NbMo₂Pt₄Al₄ (space group Cm, monoclinic), point defect V_Pt× (next to 2 Al, 2 Mo, 2 Nb and 6 Pt), supercell size: 33 atoms, reference: pure elements by LDA (remark: doubtful: it includes the strain energy of another functional's geometry) => formation enthalpy 2.50 eV
RuNi2Al3 (space group P-3m1), neutral Al-on-Ru antisite, 36-atom cell, from the pure elements by LDA (remark: doubtful: it includes the strain energy of another functional's geometry) => formation enthalpy 1.14 eV
RuCo₃Cu₂ (space group Amm2, orthorhombic), point defect V_Cu× (next to 6 Co and 6 Cu), supercell size: 36 atoms, reference: pure elements by r2SCAN (remark: doubtful) => formation enthalpy 1.27 eV
SiO2 (space group P1), neutral O vacancy (site 7 of 8), 24-atom cell, Si-rich by PBEsol+D3(BJ) (remark: doubtful: it includes the strain energy of another functional's geometry) => formation enthalpy 1.49 eV
ordered Si₀.₅Ge₀.₅ (space group P1, triclinic), point defect Si_Ge× (site 4 of 7), silicon-rich, 28 atoms/cell by SCAN (remark: doubtful: it includes the strain energy of another functional's geometry) => formation enthalpy 0.04 eV
CaAu8Al4 (space group C2/m), neutral Al interstitial, 26-atom cell, from the pure elements by SevenNet-0 (machine-learned potential) => formation enthalpy 0.11 eV
Sr₂NiH₅ (space group I4mm, tetragonal), point defect V_H× (site 2 of 2), supercell size: 32 atoms, reference: pure elements by PET-OMat-S (machine-learned potential) => formation enthalpy 0.43 eV
In₃Ga₂Al₂As₇ (space group P1, triclinic), point defect As_Ga× (site 2 of 2), supercell size: 28 atoms, reference: pure elements by HSE06 (remark: doubtful: it includes the strain energy of another functional's geometry) => formation enthalpy 2.37 eV
ordered Ta₀.₅Nb₀.₅C (space group P1̄, triclinic), point defect V_Nb× (site 1 of 2), supercell size: 32 atoms, reference: pure elements by HSE06 (remark: doubtful: it includes the strain energy of another functional's geometry) => formation enthalpy 4.85 eV
GaAl₂N₃ (space group I4̄m2, tetragonal), point defect V_N× (next to 4 Al), supercell size: 54 atoms, reference: pure elements by MACE-MPA-0 (machine-learned potential) => formation enthalpy 5.53 eV
ordered PdIn₀.₇₅Al₀.₂₅ (space group R3, rhombohedral), point defect Pd_Al×, supercell size: 32 atoms, reference: pure elements by PET-MAD-S 1.6 (machine-learned potential) => formation enthalpy 1.16 eV
Y₂Sc₂Ge₂N (space group I4/mmm, tetragonal), point defect Cᵢ×, supercell size: 35 atoms, reference: pure elements by HSE06 (remark: doubtful: it includes the strain energy of another functional's geometry) => formation enthalpy 1.01 eV